## Cu2IrAl3 (space group P4/mmm)
DFT-LDA results
DOS near EF (about ±0.2 eV): 0.327 states/eV per atom

## V4C2AsSe (space group P-6m2)
DFT (PBEsol) results
DOS near EF (about ±0.2 eV): 0.675 states/eV per atom

## Pd3InSn2 (space group P-6m2), at a pressure of 1 GPa
SOGGA11 results
DOS near EF (about ±0.2 eV): 0.476 states/eV per atom

## Bi5CN4 (space group I4/m)
r2SCAN meta-GGA results
remark: doubtful: it relaxed to a cell whose proportions differ from the given one's by over 8%
DOS near EF (about ±0.2 eV): 0.118 states/eV per atom

## Ce2FeGe4 (space group Amm2), +1% [100] uniaxial strain
r2SCAN meta-GGA results
DOS near EF (about ±0.2 eV): 1.058 states/eV per atom
spin polarization near the Fermi level: 22.06 %
largest local magnetic moment (spin contribution): 1.821 μB

## Sr2ZnGeN (space group P2_1/m)
HSE06 hybrid DFT results
DOS near EF (about ±0.2 eV): 0.400 states/eV per atom
shear modulus (VRH average): 30.01 GPa
Young's modulus (Voigt–Reuss–Hill average): 74.78 GPa
Poisson's ratio (Voigt–Reuss–Hill average): 0.246
polycrystalline P-wave velocity: 4.389 km/s
polycrystalline shear wave velocity: 2.547 km/s

## Pd2AgCu2In (space group P-6m2), lattice fixed to that of Ni2AgCu2In
AM05 results
DOS near EF (about ±0.2 eV): 0.339 states/eV per atom

## NbCo4Al (space group F-43m)
MS-PBEl results
DOS near EF (about ±0.2 eV): 1.118 states/eV per atom